SnSSe (S-Sn-Se from the bottom) on SnS₂ bilayer sliding from AbC AbC to AbC BcA stacking, stacking written from the bottom layer up, anion sites capitalized, lattice mismatch fully accommodated by strain | rev-vdW-DF2 (remark: not checked against measurements; sensitive to the choice of valence shells) | interlayer binding energy for AbC AbC stacking 17.50 meV/Å^2 | sliding barrier out of AbC AbC stacking 30.50 meV per unit cell | E_b per area for sliding from AbC AbC stacking order 2.552 meV/Å^2 | energy barrier for sliding out of AbC BcA stacking 9.28 meV per unit cell | maximum restoring shear stress for interlayer sliding away from AbC AbC stacking 514 MPa
TiN [Fm-3m], free-standing 5.08 nm thick (100) film, 24 atomic layers, 300 K, current along [011] | r2SCAN meta-GGA (remark: not checked against measurements) | ballistic conductance per unit width 79.7 G₀/nm | ballistic conductance normalised to cross-sectional area 1.21 ×10¹⁵ S/m² | per-area ballistic conductance ratio (G/A)/(G/A)_bulk 0.967 | CRTA conductivity divided by the bulk value at identical τ 0.927
bare GaAs(110), etch step *AsH2 + *AsH → *As + AsH3(g) (AsH3 forming from AsH2 and a neighbouring AsH; once the site has reacted with 3 HCl), 1.35 nm² cell | r2SCAN+rVV10 (remark: not checked against measurements; the initial surface may have a lower form; the product's form varies between like surfaces) | energy of reaction to form the isolated products 1.91 eV | energy change to the adsorbed products prior to desorption 1.07 eV
rutile tin dioxide [P4₂/mnm], substitutional Cr on the Sn site (CrSn), net magnetization 1 μB (q = +1), 2 μB (q = 0) | HISS (remark: the spin is unsure; such barriers missed their lab check, and real ones can be far lower) | classical barrier to electron trapping by the defect in charge state +1, from configuration-coordinate curves 1.22 eV | Marcus barrier for conduction-band electron capture by the +1 charge state 1.73 eV | classical hole capture barrier at charge 0 from the configuration coordinate diagram 0.06 eV | Marcus barrier for hole capture in charge state 0 0.08 eV
Ru(0001), with a quarter layer of O in hcp hollows (2×2), band of the skeletal bend at N bonded to two C, Hf and Ru (one mode per cell) at the reacting site after the step Hf(NMe2)4 → Hf(NMe2)3* + NMe2*, 1.0 nm² cell | r2SCAN+rVV10 (remark: the product may have lower forms) | relative weight of the specified vibration in the band 50 %
amorphous ternary oxide containing indium and gallium in a mole ratio of 1 to 1, In atom (bonded to 5 O; 3.63 Å from the defect) at an O vacancy (charge 0; the missing O was bonded to 3 In and 1 Ga; nearest metals In at 1.7 Å, Ga at 1.8 Å, In at 2.2 Å, In at 2.6 Å and Ga at 3.0 Å) | r2SCAN meta-GGA (remark: not checked against measurements; a learned potential made the glass; with the core hole its sign may differ) | initial-state In 1s core-level shift (CLS) from the mean In binding energy in the defect-free film 0.07 eV | initial-state chemical shift of the In 1s XPS binding energy from the same atom's defect-free value 0.09 eV
B1 zirconium nitride, substitutional Zn on the Zr site (ZnZr) | r2SCAN meta-GGA (remark: not checked against measurements) | one third of the trace of the isotropic elastic dipole tensor, Tr(P)/3 (positive if the defect expands the lattice) -4.2 eV
bare GaN(101̄0) following chlorine adsorption, 12.2 × 10¹⁴ cm⁻² Cl added, surface area of 0.99 nm² per cell | rev-vdW-DF2//r2SCAN+rVV10 (remark: a rebuilt layer, which a real surface needn't reach) | vacuum level offset between the modified and unmodified surfaces (modified minus unmodified), referenced to the bulk-like region of the slab 1.61 eV
w-ZnO:Be with Be at 8.33% of cation sites, (0001) growth plane, +3% biaxial strain, one quasi-random Zn₄₄Be₄O₄₈ simulation cell, free of domain walls | r2SCAN+rVV10 | clamped-ion contribution to the piezoelectric constant e33 -0.56 C/m2 | e33, ionic part 2.37 C/m2 | C33 at fixed internal atomic coordinates 282 GPa
S_Mo at the coincidence interface of tetragonal MoSi₂(110) with TiN(001), one solute atom per 1.06 nm², with TiN strained 2.7% and -3.8% to fit a 6:12 surface-cell match at 1.7° rotation | DFT (PBEsol) (remark: the same calculation in r2SCAN missed its lab check; an idealized interface, with no sites tried inside the TiN) | Rice-Wang strengthening energy per solute atom (positive = strengthening, negative = embrittling), solute remaining on the MoSi₂ surface -1.71 eV
zinc-blende indium phosphide [F4̄3m], substitutional Ge on the P site (GeP), charge 0, spin 1/2, about C1 symmetry, nucleus: P with 4 In at 2.55 to 2.57 Å, 4.25 Å from the atom with the most spin | DD-PBE0 on HSE06 geometries (remark: sensitive to the k-mesh) | net unpaired spin inside the atomic Voronoi polyhedron 0.043 electrons
reconstructed F-terminated a-SiO₂ surface, one impact of a neutral 5 eV O atom, 0° off-normal, 0 K slab, initial line of flight 0.56 Å from F (z = 1.4 Å) and 0.92 Å from Si (z = 2.3 Å), depth z positive into the slab from the outermost host atom | r2SCAN molecular dynamics (remark: the total energy wasn't well conserved; one trajectory, not a mean; a learned potential made the glass) | instantaneous projectile kinetic energy (t = 1.2 fs) 5.02 eV | instantaneous projectile kinetic energy (t = 9.3 fs) 4.92 eV | instantaneous projectile kinetic energy (t = 17.8 fs) 3.31 eV | instantaneous projectile kinetic energy (t = 32.7 fs) 1.34 eV | instantaneous projectile kinetic energy (t = 47.7 fs) 1.01 eV | instantaneous projectile kinetic energy (t = 64 fs) 1.54 eV
amorphous In-Ga-Zn oxide (In:Ga:Zn = 2:1:3), O atom (neighbours Zn at 2.06 Å (which has 6 O), In at 2.10 Å (5 O), Zn at 2.11 Å (5 O), In at 2.37 Å (6 O)), defect-free, quenched sample 2, 1 eV broadening, energy scale calibrated to ZnO's measured peak | r2SCAN with a full core hole (remark: such values missed their lab check; a learned potential made the glass) | O K-edge absorption threshold (taken at a cross-section of 0.25 Mb) 531.11 eV | intensity-weighted mean energy of the O K-edge absorption (528–548 eV) 538.15 eV | oxygen K-edge absorption peak energy (1st of 2 peaks) 534.1 eV | O K-edge absorption peak energy (2nd of 2 peaks) 540.1 eV
carbon substituted for silicon near the interface of SiO₂ with the (11̄00) face of 4H-SiC, 4H-SiC side of interface 2, 1.3 Å deep, C_3O_1 site | r2SCAN meta-GGA (remark: one site in one model; shallow levels aren't counted) | thermodynamically stable charge state over the entire 4H-SiC band gap 0.00 e
Co substituting for Ni at the coincidence interface of NiAl(110) with Si-terminated 3C-SiC(111), one solute atom per 1.16 nm², matched at 10:14 surface cells, rotated by 10.9°, SiC strained by 1.4% and -0.6% | DFT (PBEsol) (remark: the same calculation in r2SCAN missed its lab check; an idealized interface, with no sites tried inside the SiC; includes a transfer of charge that parted faces wouldn't have) | Rice-Wang strengthening energy per solute atom (positive = strengthening, negative = embrittling), solute remaining on the SiC surface 1.44 eV
hydroxylated m-HfO₂(1̄11) with 2.3 terminal and 2.3 bridging OH groups per nm², band of the C-H stretch of CH3 bonded to Al and Hf (the lower in wavenumber of 2 such; one mode per cell) at the reacting site after the step O-H* + AlMe3 → O-AlMe2* + CH4, in-plane cell area of 1.3 nm² | DFT (PBEsol) (remark: the product may have lower forms) | mean bond length ⟨r⟩ of the stretching bonds 1.114 Å
beta-silicon carbide, substitutional Ti on the C site (TiC), off-site Ti (Ti_i-vacancy-like), q = +1, spin moment 1 μ_B per defect, n_def = 1×10²⁰ cm⁻³, T = 300 K, BTE-RTA, carrier scattering not included | PBEsol (partly with r2SCAN force constants) + T-matrix and Boltzmann transport (remark: the same calculation in r2SCAN missed its lab check on dopants that give free carriers; the defect's scattering is probably a little low; leaves out scattering by the defect's spin or reorientation; may not be converged in the phonon mesh; from a small supercell, whose images affect the defect strongly; sensitive to a small gap between the defect's levels) | phonon frequency at 50% cumulative lattice thermal conductivity 1.8 THz | phonon mean free path at 50% cumulative thermal conductivity 2800 nm
freestanding (101)-oriented ZrO₂ thin film 8 cation layers thick, cut from the ferroelectric orthorhombic Pca2_1 phase, polar c axis, 1 HCl adsorbed on each surface per 37 Å² cell, surfaces labeled by the as-cut polarization | r2SCAN+rVV10 (remark: not checked against measurements; the film left that phase as it relaxed, and what it became depends on the search; sensitive to the arrangement of H; the k-mesh can miss a band edge) | ionisation energy I of the surface with negative bound charge 7.87 eV | EA (negative polar face) 3.61 eV
β-Si₃N₄(0001) slab capped with 6.0 NH₂/nm² and 6.0 NH/nm², etch step (*N)SiF3 + SF4(g) → *N(SF3) + SiF4(g) (SF4 breaking the last Si-N back bond; once the site has reacted with 2 HF; the site also has a dative bond), simulation cell of 1.50 nm² | r2SCAN+rVV10 (remark: not checked against measurements; a better way to the gas may need less; other bonds change too; the reference surface relaxed to a lower form) | desorption energy E_des of the volatile product 0.35 eV
CoSn [P6/mmm], slip along [0001] on the (112̄0) plane, interplanar spacing 1.31 Å at the slip plane | r2SCAN meta-GGA | magnitude of the slip vector 4.190 Å
W solute at the Σ7(321)[1̄11] STGB of fcc Cu, 1 solute atom per 0.96 nm² | DFT (PBEsol) (remark: only its sign in r2SCAN was checked against measurements) | Rice-Wang change in work of separation per solute atom, solute left in its as-cleaved position (negative if embrittling) 1.05 eV
wurtzite aluminum nitride [P6₃mc], substitutional Ca on the Al site complexed with substitutional Zr on the Al site (CaAl–ZrAl), charge 0, atom: Ca with 4 N at 2.19 to 2.23 Å, part of the defect | HSE06 ΔSCF on r2SCAN geometries (remark: such values missed their lab check, which had only other elements) | Ca 2p core-level shift with respect to Ca_Al in the -1 charge state 0.65 eV
3C-SiC (F-43m) at a substitutional Ti doping level of 7.6×10²⁰/cm³ (1.56% of Si sites), periodic neutral impurities, r2SCAN lattice of the undoped host, spin-orbit coupling neglected | TASK on r2SCAN geometries (remark: not checked against measurements) | doping-induced valence band edge shift (aligned at the host cores) -0.047 eV | Bloch character retained by the valence band edge 98 % | Ti contribution to the valence band maximum 0.9 % | ΔE_C on doping (host-core aligned) 0.003 eV | remaining spectral weight at the bottom of the conduction band 95 % | percentage contribution of titanium to the conduction band minimum (CBM) 3.7 %
gas-phase protolysis ScCp2Cl + CH3OH → Sc(CH3O)CpCl + CpH | PBE0-D3(BJ)//ωB97X-D3(BJ) (remark: the same calculation in ωB97M-V missed its lab check on transition metals' reaction enthalpies) | enthalpy of reaction at 298 K 33.5 kJ/mol
amorphous mixed oxide of indium, gallium and zinc in the atomic proportions 3:2:1, O atom (bonded to 2 In and 1 Zn; 3.57 Å from the defect) at an O vacancy holding one H (charge -1; as H on metal; the missing O was bonded to 1 In, 2 Ga and 1 Zn; nearest metals Ga at 1.8 Å, Ga at 2.2 Å, In at 2.5 Å, Ga at 3.0 Å and Zn at 3.2 Å) | LAK on r2SCAN geometries (remark: such values missed their lab check; a learned potential made the glass; it may ionize in a larger cell; metals trap two of the electrons, and in HSE06 such forms are almost never as stable as charge +1; includes a lasting rearrangement of the glass) | ¹⁷O C_Q 4.49 MHz
hydroxylated alpha-phase Al₂O₃ (0001) with 15.3 × 10¹⁴ bridging OH groups per cm², Cl atom (in CH3AlClO3; bonded to Al; accepting an H bond from O) of the adsorbed product of the step O-AlMeCl* + O3 → O-AlCl(OOOMe)* (earlier: AlMe2Cl monomer binds at O-H and loses Me as CH4), adsorption density 0.73 nm⁻² | r2SCAN ΔSCF on r2SCAN+rVV10 geometries (remark: its lab check passed, but had no case like this; the product may have lower forms) | BE(Cl 2p3/2) relative to E_vac of the surface prior to adsorption (single-line experimental calibration) 202.43 eV
Ni3Si [Pm-3m], Mg on Si's site, rich limits set by the pure elements or spontaneous vacancies, ignoring other compounds | r2SCAN meta-GGA (remark: not checked against measurements) | solution energy of Mg under Ni-rich conditions, relative to bulk Mg -0.09 eV | solution energy of Mg under Si-rich conditions, relative to bulk Mg 1.65 eV
wurtzite ZnO [P63mc], N on O's site next to interstitial Li, charge +1, spin 1/2, about Cs symmetry, nucleus: O with 1 Li at 1.92 Å and 4 Zn at 2.02 to 2.08 Å, 3.03 Å from the atom with the most spin, mean of 2 alike | r2SCAN on HSE06 geometries | ¹⁷O quadrupolar coupling constant C_Q 0.41 MHz | net unpaired spin inside the atomic Voronoi polyhedron 0.022 electrons
non-crystalline Zr₂Al₂O₇, reaction Al-O + H2 → Al-H + H-O of one molecule with one Al-O bond, single typical site, bond length 1.73 Å, target Al coordination: 4 O, leaving O coordination: 2 Al and 1 Zr, angles to the bond at O: 117°, 130° | r2SCAN+rVV10 (remark: a learned potential made the glass; other bonds change too) | zero-point shift in the energy of the molecular precursor state at the bond (free gas and empty glass as reference) 0.23 eV
the reaction AlH(CH3)2* → AlH(CH3)* + CH3* on Al-terminated RuAl(100) precovered with 1.9 dmbd per nm², 1.61 nm² cell, dmbd: 2,3-dimethylbutadiene | optB88-vdW//rev-vdW-DF2 (remark: this method puts whole depositions too far uphill; the program warned about an electronic state) | reaction energy with each species adsorbed separately 0.01 eV
HZO [Pc], substitutional C on the O site complexed with substitutional W on the Hf site (CO–WHf), polar orthorhombic polymorph, (001) planes occupied alternately by hafnium and zirconium, defect of net charge -2 at the oxygen position 2.13 to 2.25 Å from 2 Hf and 2.13 to 2.26 Å from 2 Zr | r2SCAN meta-GGA (remark: such values missed their lab check) | initial-state O 1s BE shift vs. pristine bulk (one atom at 2.2 Å from the defect center, lower-valued of 2 distinct environments there) -0.08 eV | initial-state O 1s core-level shift (CLS, binding-energy scale) from pristine bulk for one atom in the shell 2.2 Å from the defect center, higher in value of the shell's 2 site classes 0.04 eV | O 1s E_B(defective) − E_B(pristine) in the initial-state picture for an atom 2.6 Å from the defect centre -0.36 eV | O 1s E_B(defective) − E_B(pristine) in the initial-state picture for an atom 2.7 Å from the defect centre -0.13 eV | O 1s E_B(defective) − E_B(pristine) in the initial-state picture for an atom 2.8 Å from the defect centre -0.83 eV | O 1s E_B(defective) − E_B(pristine) in the initial-state picture for an atom 3.0 Å from the defect centre -0.04 eV
bixbyite indium oxide [Ia3̄], substitutional Mg on the In site complexed with an In vacancy (MgIn–VIn), at In sites with 6 O neighbors (average 2.18 Å) and 6 O neighbors (average 2.19 Å), spin moment 0 μB in the -2 charge state and 1 μB in the -3 charge state, with the -2 charge state in a metastable structure | r2SCAN meta-GGA (remark: one charge is never the lowest (negative U); a lower electronic state was found; the pair isn't bound at some charges; the host also self-traps holes; such energies were too low in their lab check) | photon energy of vertical emission on hole capture at charge -3, if radiative 0.15 eV